Simulation summary

Ni2LiN [P4/mmm, no. 123]; r2SCAN (remark: the magnetic order is undecided); largest atomic moment: 0.57 μB; magnetisation: 0.29 T; size of the spin polarisation at Fermi level: 36 %; lead of parallel spins over the best other order: 1 meV per magnetic atom
Ti2LuSe4 [C2/m, no. 12]; r2SCAN; largest atomic moment: 1.07 μB; magnetisation: 0.00 T; size of the spin polarisation at Fermi level: 0.0 %; lead of parallel spins over the best other order: -13 meV per magnetic atom
MnPd2O6 [P2/m]; r²SCAN+U (remark: the magnetic order is undecided); largest atomic moment: 2.75 μB; magnetisation: 0.36 T; lead of parallel spins over the best other order: 0.0 meV per magnetic atom
Ni3Fe2GeO8 [R3m]; r2SCAN; largest atomic moment: 3.80 μB; magnetisation: 0.50 T; lead of parallel spins over the best other order: -183 meV per magnetic atom